1. orthorhombic C₂Cl₄N₃P in Cmcm, P = 6 GPa: rVV10 lowest optical phonon frequency at Γ (imaginary shown as negative) 42.74 1/cm
2. cubic ordered CdTe₀.₇₅S₀.₂₅ in Pm-3m: optB88-vdW lowest optical phonon frequency at Γ (imaginary shown as negative) -79.42 1/cm
3. tetragonal SrCoCuGe₂ in I-4m2: MACE-MPA-0 (machine-learned potential) lowest optical phonon frequency at Γ (imaginary shown as negative) 70.46 1/cm
4. rhombohedral Au₂CuSb₄ in R-3m: PET-OMat-S (machine-learned potential) lowest optical phonon frequency at Γ (imaginary shown as negative) 11.33 1/cm
5. tetragonal Fe₇Al in I4/mmm: r2SCAN (remark: doubtful) lowest optical phonon frequency at Γ (imaginary shown as negative) 179.5 1/cm
6. monoclinic FePd₂Co₂Pt₄ in Cm: PET-OMat-S (machine-learned potential) lowest optical phonon frequency at Γ (imaginary shown as negative) 73.51 1/cm
7. Sb2SSe2 in Cc: r2SCAN (remark: doubtful: it relaxed to a cell whose proportions differ from the given one's by over 8%) lowest optical phonon frequency at Γ (imaginary shown as negative) 20.25 1/cm
8. monoclinic C₂₁H₁₂OSe₂ in P2/c: r2SCAN+D3(BJ) (remark: doubtful: the cells may differ in a second way, such as a distortion that only some of them made, so their differences needn't come from the stated change) lowest optical phonon frequency at Γ (imaginary shown as negative) 30.66 1/cm
9. rhombohedral HfTi₂Cr₂N₅ in R-3m: PET-OMat-S (machine-learned potential) (remark: not the ground state) lowest optical phonon frequency at Γ (imaginary shown as negative) 86.94 1/cm
10. rhombohedral ScPd₂Ga₄ in R-3m: PBEsol lowest optical phonon frequency at Γ (imaginary shown as negative) 74.98 1/cm
11. orthorhombic NbCu₂ in Immm: LDA lowest optical phonon frequency at Γ (imaginary shown as negative) 141.3 1/cm
12. tetragonal NbCo₃Ti₂ in P4/mmm: MACE-MPA-0 (machine-learned potential) lowest optical phonon frequency at Γ (imaginary shown as negative) 90.01 1/cm
13. tetragonal vanadyl arsenate (VAsO₅) in P4/nmm: SevenNet-0+D3(BJ) (machine-learned potential) lowest optical phonon frequency at Γ (imaginary shown as negative) -81.26 1/cm
14. KSnP in P63mc: PBEsol lowest optical phonon frequency at Γ (imaginary shown as negative) 41.59 1/cm
15. Pd2AuIn in P4/mmm: PET-OMat-S (machine-learned potential) lowest optical phonon frequency at Γ (imaginary shown as negative) 90.86 1/cm
16. cubic VReFe₄ in F-43m: PBEsol lowest optical phonon frequency at Γ (imaginary shown as negative) 46.35 1/cm